compound	method	remark	result
titanium nitride (100) deposited on rhombohedral indium monoselenide (0001)	r²SCAN+rVV10 with HSE06 band edges	this method failed a lab check: a barrier's change between two metals on one substrate	n-SBH -0.481 eV; p-SBH 1.60 eV
hexagonal cadmium sulfide (10-10)/CuNbO3(110) interface	r²SCAN+rVV10 with HSE06 band edges	-	Ev(CdS) - Ev(CuNbO3) -0.0903 eV; Ec(CdS) - Ec(CuNbO3) -0.140 eV
film of vanadium(110) on yttrium oxide (110)	r²SCAN+rVV10	this method failed a lab check: a work of adhesion's change between two substrates	interfacial work of separation 1.72 J/m2; adhesion work (no more than twice the surface energy of the metal) 1.72 J/m2; contact angle θ 114 degrees
tin(IV) fluoride (001) grown on strontium pyrotantalate (010)	r²SCAN+rVV10	-	interfacial work of separation 0.216 J/m2; smallest cross-interface atomic separation 2.69 Å; interfacial dipole energy 0.332 eV
lithium bromide (100)/rhombohedral molybdenum disulfide (0001) interface	r²SCAN+rVV10 with HSE06 band edges	-	Ev(LiBr) - Ev(MoS2) -1.53 eV; Ec(LiBr) - Ec(MoS2) 3.19 eV
lead fluoride (110) grown on cuprous oxide (110)	r²SCAN+rVV10	-	smallest cross-interface atomic separation 1.85 Å
film of tin(100) on lead fluoride (110)	r²SCAN+rVV10 with HSE06 band edges	-	n-SBH 2.22 eV
V3W gate on a-HfO2	r²SCAN with HSE06 band edges	a learned potential made the glass; doubtful	p-SBH 4.17 eV